Computed values

Within PET-OMat-S (machine-learned potential), intermetallic HfAgCu in P4/nmm, No. 129 is found to have a G_H of 21.42 GPa, a Hill-averaged Young's modulus of 60.83 GPa, an elastic stiffness constant C11 of 133.3 GPa, an elastic stiffness constant C12 of 132.3 GPa, an elastic stiffness constant C13 of 106.0 GPa and an elastic stiffness constant C33 of 183.5 GPa.